crystal; space group; theory; remark; formation energy [eV/atom]
intermetallic RuNi; P3m1; r2SCAN+rVV10; -; 0.19
tantalum zirconium carbide TaZr₂C₃; P4/nmm; DFT (LDA); doubtful: it includes the strain energy of another functional's geometry; -0.87
intermetallic WAu₃; Pmmm; DFT-HSE06; -; 0.45
intermetallic Ba₂Ga; I4/mmm; DFT (LDA); -; -0.35
potassium strontium tin sulfide K₂SrSnS₄; I-42m; WC; -; -1.23
SnZn3SSe3; P3m1; WC; doubtful: it includes the strain energy of another functional's geometry; -0.53
intermetallic PtAuAg₂; P-6m2; DFT-PBEsol; -; -0.04
beryllium mercury zinc sulfide BeHg₂Zn₂S₅; R3m; DFT-PBEsol; -; -0.55
lanthanum scandium sulfide LaScS₃; Cmcm; DFT-r2SCAN; -; -2.41
intermetallic Pt₃Ag₂; P-3m1; DFT-HSE06; -; -0.05
La₂NBi; P4/nmm; DFT-PBEsol; -; -1.30
AlAsSiSe; P3m1; PET-MAD-S 1.6+D3(BJ) (machine-learned potential); -; -0.47